[ωB97X-D3(BJ)] transition state of the gas-phase silylation Ni(tmeda)Cl2 + SiH4 → Ni(tmeda)(SiH3)Cl + HCl, singlet path; tmeda: tetramethylethylenediamine: bond-breaking Ni···Cl distance = 2.66 Å, bond order (Mayer) of the Ni–Cl bond undergoing cleavage = 0.32, bond-breaking H···Si distance = 1.81 Å, bond order (Mayer) of the H–Si bond undergoing cleavage = 0.28, d(Ni–Si) of the forming bond = 2.31 Å, MBO of the forming Ni–Si bond = 0.69
[ωB97X-D3(BJ)] entrance-channel complex of the gas-phase Ni(C2H5)Cl + Zn(C2H5)2 → Ni(C2H5)2 + Zn(C2H5)Cl exchange reaction, singlet: r(Ni–Cl) of the scissile bond = 2.13 Å, bond order (Mayer) of the Ni–Cl bond broken on going from reactants to products = 0.74, r(Zn–C) of the scissile bond = 1.99 Å, bond order (Mayer) of the Zn–C bond broken on going from reactants to products = 0.90, nickel–carbon distance for the bond that the reaction forms = 3.43 Å, nickel-carbon bond order from Mayer analysis for the bond that the reaction forms = 0.00
[ωB97X-D3(BJ)] entrance-channel complex of the gas-phase NiCl2 + Si2Cl6 → Ni(SiCl3)Cl + SiCl4 silylation, triplet: r(Ni–Cl) of the scissile bond = 2.20 Å, bond order (Mayer) of the Ni–Cl bond broken on going from reactants to products = 0.77, length of the Si-Si bond cleaved in the reaction = 2.33 Å, Mayer bond order of the silicon–silicon bond that breaks during the reaction = 0.89, nickel–silicon distance for the bond that the reaction forms = 3.41 Å, nickel-silicon bond order from Mayer analysis for the bond that the reaction forms = 0.02
[ωB97X-V] an intermediate of the gas-phase ligand exchange NiCl2 + SiH2Cl2 → NiHCl + SiHCl3, triplet, with both the old and the new bonds: d(Ni–Cl) of the additional bond between the reactants = 2.41 Å, Mayer bond order of the additional Ni–Cl bond between the two reactants = 0.43, d(Ni–Si) of the additional bond between the reactants = 2.52 Å, Mayer bond order of the additional Ni–Si bond between the two reactants = 0.30, Hirshfeld charge of the first reactant fragment = -0.02 e, net unpaired spin population on the atoms from the first reactant = 1.83
[ωB97X-D3(BJ)] the gas-phase protolysis Ni(tmeda)Cl2 + H2O2 → Ni(tmeda)(OOH)Cl + HCl, tmeda: tetramethylethylenediamine: Ni–Cl interatomic distance for the bond that reacts in the first reactant = 2.21 Å, MBO of the reacting Ni–Cl bond in reactant 1 = 0.83, q_Hirshfeld(Ni) in the first reactant = 0.28 e, H–O bond length (reacting bond, second reactant) = 0.97 Å, MBO of the reacting H–O bond in reactant 2 = 0.98